According to r2SCAN meta-GGA, an O atom (bonded to 1 In and 3 Zn; 3.68 Å from the defect) at an O vacancy (charge 0; the missing O was bonded to 4 Zn; nearest metals Zn at 1.7 Å, Zn at 1.8 Å, Zn at 1.9 Å, Zn at 2.1 Å and Zn at 3.2 Å) in amorphous In-Zn oxide (In:Zn = 1:5) (remark: not checked against measurements; a learned potential made the glass; it may ionize in a larger cell; with the core hole its sign may differ) has an initial-state O 1s core-level binding energy shift relative to the O average in the defect-free film of 0.07 eV and an O 1s binding energy shift in the initial-state approximation, relative to the same atom without the defect of -0.01 eV.